crystal	space group	theory	field gradient Vzz (O) [×10²¹ V/m²]	field gradient's asymmetry (O)	quadrupole coupling size (O) [MHz]	highest NQR line (O) [MHz]	field gradient Vzz (S) [×10²¹ V/m²]	field gradient's asymmetry (S)
Ca5As2OS	Cmc21	DFT (r2SCAN)	2.62	0.54	1.62	0.463	1.25	0.91